Calculated properties

| crystal | symmetry | system | theory | surface energy γ [J/m^2] |
|---|---|---|---|---|
| rhombohedral Rh3Cu | R-3m | (11-20) face, 8.0 Å thick layer | MACE-MPA-0 (machine-learned potential) | 2.2 |